Simulation summary

We ran r2SCAN+rVV10 on the cubic ThN(100)/cubic SrO(100) interface, lattice match 2 (remark: this method failed a lab check: work of separation) and found that its work of separation is 0.629 J/m².
We ran r2SCAN+rVV10 on the cubic SrF2(110)/tetragonal CuGaSe2(101) interface, lattice match 2 and found that its work of separation is 0.443 J/m², its shortest distance across is 1.87 Å and its interface dipole is -1.57 eV.
When the cubic BaF2(111)/cubic Si(111) interface, lattice match 3 is calculated with r2SCAN+rVV10, the shortest distance across is 1.72 Å.
When the tetragonal MnGa(001)/cubic perovskite KTaO3(100) interface is calculated with r2SCAN+rVV10 (remark: this method failed a lab check: work of separation), the work of separation is 0.569 J/m².
We ran r2SCAN+rVV10 with HSE06 band edges on P-3m1 MgBr2(0001) on F-43m AlP(110) and found that its valence offset (film less substrate) is -1.70 eV and its conduction offset (film less substrate) is 1.49 eV.
When the cubic NaF(100)/orthorhombic GeF2(011) interface is calculated with r2SCAN+rVV10, the work of separation is 0.341 J/m², the shortest distance across is 2.10 Å and the interface dipole is -0.552 eV.
When the tetragonal Ta2Ni(101)/cubic CaO(100) interface is calculated with r2SCAN+rVV10 (remark: this method failed a lab check: work of separation), the work of separation is 1.47 J/m².
We ran r2SCAN+rVV10 with HSE06 band edges on the cubic PbS(111)/α-BaCu2Se2(101) heterointerface and found that its valence offset (film less substrate) is -0.0781 eV and its conduction offset (film less substrate) is -1.32 eV.
When the trigonal ZrS2(0001)/trigonal HfS2(0001) interface is calculated with r2SCAN+rVV10, the work of separation is 0.317 J/m², the shortest distance across is 3.61 Å and the interface dipole is 0.0651 eV.
We ran DFT (r2SCAN) on the Ta-Ni-Al compound TaNiAl (No. 63) and found that its density is 10.67 g/cm³ and its states at Fermi level is 0.617 per eV per atom.
When the fcc Cu(111)/cubic CuI(111)B interface, lattice match 3 is calculated with r2SCAN+rVV10 (remark: this method failed a lab check: work of separation), the work of separation is 1.02 J/m².
When the cubic PbF2(111)/SiO2(100) (P43212) interface is calculated with r2SCAN+rVV10, the shortest distance across is 1.60 Å.
When 1L-MoO3/1L-InSe is calculated with HSE06 with r2SCAN's spin-orbit shift (remark: unreliable, as it has next to no gap), the calculated lower sheet's gap is 2.39 eV and the calculated upper sheet's gap is 3.04 eV.
When Cd9 O2 S7 (No. 4) is calculated with hybrid DFT (HSE06), the least vertical distance from the electrons' band to the next, near its edge, in HSE06, up to 5 eV is 1.66 eV.
When the distorted antiperovskite Ca3AsN(100)/cubic Ca3BiN(110) interface is calculated with r2SCAN+rVV10, the work of separation is 2.08 J/m², the shortest distance across is 2.41 Å and the interface dipole is -0.190 eV.
We ran r2SCAN+rVV10 on the Pt(001)–MgO(110) interface and found that its spacing is 2.16 Å.
We ran r2SCAN+rVV10 with HSE06 band edges on the trigonal Er2O2Se(0001)/cubic PbSe(111) heterointerface (remark: 4f levels left out) and found that its valence offset (film less substrate) is -0.756 eV and its conduction offset (film less substrate) is 1.91 eV.
We ran HSE06 + SOC on the InGaAs (In fraction 0.8125)/GaAsSb (Sb fraction 0.3125) heterojunction grown on In0.375Ga0.625As(001) and found that its electron barrier from the first layer into the second is 0.498 eV, its hole barrier from the first layer into the second is -0.159 eV, its calculated first layer's gap is 0.438 eV and its calculated second layer's gap is 0.778 eV.
We ran r2SCAN+rVV10 on the face-centered cubic Ac(100)/cubic LiCl(100) interface (remark: this method failed a lab check: work of separation) and found that its work of separation is 0.326 J/m².
We ran HSE06 + SOC on the InAlAs (In fraction 0.5625)/GaAsSb (Sb fraction 0.9375) heterojunction grown on InP(001) and found that its electron barrier from the first layer into the second is 0.435 eV, its hole barrier from the first layer into the second is -1.04 eV, its calculated first layer's gap is 1.29 eV and its calculated second layer's gap is 0.688 eV.
We ran r2SCAN+rVV10 on the cubic BaSnO3(100)/P-AuBr(001) interface, lattice match 2 and found that its work of separation is 0.302 J/m², its shortest distance across is 3.02 Å and its interface dipole is -0.598 eV.
When the TiN(001)–Nb2C(01−11) interface is calculated with r2SCAN+rVV10, the work of separation is 3.01 J/m², the work of adhesion (at most twice the metal's surface energy) is 3.01 J/m², the contact angle is 46.4 degrees and the spacing is 2.07 Å.
When the cubic BaF2(110)/rhombohedral RbErS2(10-14) heterointerface is calculated with r2SCAN+rVV10 with HSE06 band edges (remark: 4f levels left out), the valence offset (film less substrate) is -5.17 eV and the conduction offset (film less substrate) is 0.500 eV.
When the (110) facet of Mg2 S2 Se1 Zn1 (No. 36) is calculated with DFT (r2SCAN), the surface energy is 0.50 J/m².